Q: What does r2SCAN+rVV10 give for OH on fluorine-treated anatase TiO2(001), terminal F density 4.7 nm⁻² (non-dissociative adsorption, θ = 0.78 nm⁻²) (remark: not checked against measurements; the real surface's reconstruction is left out)?
A: The energy of adsorption, negative when adsorption is favorable is -1.06 eV.

Task: estimate the harmonic transition-state theory on RPBE//rev-vdW-DF2 result for the reaction Ni(tmeda)(CH3)Cl* + H* → Ni(tmeda)Cl* + CH4* on Al-terminated NiAl(100) (tmeda: tetramethylethylenediamine).
Answer: log10(k_rev/s⁻¹) at 300 °C, per site at unit coverages -7.8

Q: What does rev-vdW-DF2 give for the reaction AlCpI2* → AlCpI* + I* on Al/Rh-terminated RhAl(110) (remark: this method missed its lab check; an adsorbate's ring lies on the surface, and has nearly left its metal)?
A: The activation energy from the adsorbed reactant is 0.13 eV.

Task: estimate the ωB97M-V//r2SCAN+rVV10 result for MoO2Cl2 on fluorinated MgO(111) exposing 13.1 bridging F per 100 Å² (non-dissociative adsorption, θ = 1.09 nm⁻²) (remark: not checked against measurements).
Answer: energy of adsorption, negative when adsorption is favorable -0.37 eV

Q: What does rev-vdW-DF2 give for the reaction 11/3 Ni2Al3(s) + Ni(tmeda)Cl2(g) → 2/3 AlCl3(s) + 25/3 NiAl(s) + 2 AlN(s) + 2 C(s) + 4 CH4(g) (tmeda: tetramethylethylenediamine) (remark: this method missed its lab check, putting depositions too far uphill)?
A: The ΔEel for the reaction is -10.01 eV, the reaction free energy at 200 °C with each gas at 1 bar is -12.40 eV, the reaction free energy at 300 °C with each gas at 1 bar is -12.81 eV and the reaction free energy at 400 °C with each gas at 1 bar is -13.21 eV.

Task: estimate the r2SCAN result for a Zn atom (bonded to 4 O; 2.55 Å from the defect) at interstitial H (charge +1; as a hydroxyl; nearest metals Zn at 2.5 Å, Zn at 2.5 Å, Zn at 2.6 Å, Zn at 2.8 Å and Zn at 2.9 Å) in amorphous Ga-Zn oxide (Ga:Zn = 1:5) (remark: not checked against measurements; a learned potential made the glass; includes a lasting rearrangement of the glass; without the cell's charged background, about 0.2 eV higher per unit of positive charge; with the core hole its sign may differ).
Answer: initial-state ΔBE(Zn 1s) vs. the Zn mean in the defect-free film 0.08 eV and defect-induced initial-state shift in the Zn 1s binding energy of the same atom 0.04 eV

Task: estimate the r2SCAN on HSE06 geometries result for a Ca–Zn defect pair (Ca_Al–Zn_Al) in wurtzite AlN (charge 0, spin 1, about C1 symmetry, nucleus: Zn with 4 N at 1.98 to 2.04 Å, part of the defect, 3.96 Å from the atom with the most spin) (remark: the isotropic part lacks core polarization).
Answer: ⁶⁷Zn Fermi contact parameter a -15.2 MHz and ⁶⁷Zn anisotropic hyperfine constant b (A∥ = a + 2b) 2.39 MHz

Q: What does r2SCAN+rVV10 give for the etch step (*Si)3Si(OH) + HF(g) + HF(g) → (*Si)3SiF + HF(g) + H2O(g) (HF replacing OH, with a second HF as the proton's relay) on OH-passivated Si(111) with one OH per outermost Si atom (simulation box with 1.15 nm² in-plane area)?
A: The interatomic distance between the newly bonded Si and F atoms in the product is 1.63 Å.

Q: What does LAK on r2SCAN geometries give for a Ga atom (with a share of the trapped electrons; neighbours O at 1.89, 1.93 and 1.96 Å; H at 2.13 Å; nearest metal Ga at 2.51 Å; 1.59 Å from the defect) at an O vacancy holding one H (charge -1; as H on metal; the missing O was bonded to 3 Ga; nearest metals Ga at 1.6 Å, Ga at 2.1 Å, Ga at 2.2 Å, Zn at 3.2 Å and Ga at 3.6 Å) in amorphous Ga-Zn mixed oxide with a molar Ga-to-Zn ratio of 5:1 (remark: such values missed their lab check; a learned potential made the glass; metals trap two of the electrons)?
A: The ⁷¹Ga QCC (C_Q) is -21.8 MHz and the asymmetry parameter η of the electric field gradient tensor is 0.68.

Task: estimate the r2SCAN result for Bi in solid solution in Al in Fm-3m (remark: this method missed its lab check on differences between solutes).
Answer: Q_vac (equilibrium, from the most stable site) 1.03 eV

Task: estimate the r2SCAN+rVV10 result for a C atom (in C2H5; bonded to 3 H and C) of the adsorbed product of the step ZnEt2 → ZnEt* + Et* on Pd(111) (clean surface) (adsorbate coverage of 0.95 per nm²) (remark: the product may have lower forms).
Answer: bonded C–H distance 1.10 Å, r(C-C) 1.51 Å and height above the topmost non-hydrogen atom of the adsorbate-free surface 2.8 Å

Q: What does ωB97M-V/C-PCM//B3LYP-D4 give for the aqueous cleavage of the Ge-Si bond of Ge(OH)-Si at a corner of a ten-atom cage cut from silicon and capped with H, as on a (111) face, with Si elsewhere (a cluster model of SiGe) by OH⁻ (3 further explicit waters, etchant at 1 mol/L, associative path) (remark: this method missed its lab check)?
A: The Gibbs free energy of the reactant complex relative to the separated reactants at 25 °C is 5.2 kJ mol⁻¹, the Gibbs energy of activation Δ‡G for TS1 measured from the isolated reactants (formation of the Ge-O bond, 25 °C) is 60.1 kJ mol⁻¹, the Gibbs energy change from the separated reactants to the first intermediate (adduct) at 25 °C is 52.9 kJ mol⁻¹, the ΔG of the second intermediate vs. separated reactants (bond broken, new group bound to the center, 25 °C) is 60.8 kJ mol⁻¹, the G_rel of the 3rd TS (H transfer, T = 25 °C, zero at separated reactants) is 92.2 kJ mol⁻¹ and the G_rel of the product complex (25 °C, reference: infinitely separated reactants) is 11.0 kJ mol⁻¹.

Task: estimate the DD-PBE0 on HSE06 geometries result for a C–Sr defect pair (C_O–Sr_Hf) in monoclinic HfO2 in P2_1/c (charge -1, spin 1/2, on the O site with 3 Hf at a mean 2.08 Å, about C1 symmetry, nucleus: C with 1 O at 1.47 Å and 2 Hf at 2.15 to 2.25 Å, part of the defect and with the most spin).
Answer: ¹³C Fermi contact term a 74.5 MHz, axial component b of the carbon-13 hyperfine tensor (A∥ = a + 2b) 64.0 MHz and site spin magnetisation (Voronoi-cell integration) 0.716 electrons

Q: What does r2SCAN give for an Al–H defect pair (Al_Zn–H_i) in zincblende ZnSe in F-43m (charge 0, C3v symmetry, local vibrational mode: the highest of 3, mainly a stretch of Al-H)?
A: The change in harmonic wavenumber upon deuteration at the defect's H site is -485.1 1/cm and the harmonic isotopic frequency ratio ω_H/ωD (D substituted for the H atom of the defect) is 1.395.

Q: What does r2SCAN+rVV10 give for the reaction Si-N + HCl → Si-Cl + H-N of one molecule with one Si-N bond in vitreous Si4O5N2 (breaking one 1.62 Å bond, chosen for its low saddle-point energy, between an attacked Si with 4 N ligands and a leaving N linking 2 Si at an angle of 142°) (remark: a learned potential made the glass)?
A: The ΔE_ZPE (free gas + empty glass → pre-reactive complex) is 0.05 eV.

Q: What does r2SCAN give for an H atom (of a hydroxyl; nearest O at 0.995 and 1.73 Å; its O has Zn at 2.09 Å (which has 4 O), In at 2.16 Å (6 O), In at 2.32 Å (5 O)) at interstitial H (charge +1; as a hydroxyl; nearest metals Zn at 2.5 Å, Zn at 2.5 Å, In at 2.7 Å, In at 2.7 Å and In at 2.7 Å) in amorphous indium gallium zinc oxide with an atomic ratio of In:Ga:Zn = 1:1:2 (remark: such values missed their lab check, which had only other elements; a learned potential made the glass; includes a lasting rearrangement of the glass)?
A: The ²H quadrupole coupling constant C_Q is 0.204 MHz and the asymmetry parameter η of the electric field gradient tensor is 0.07.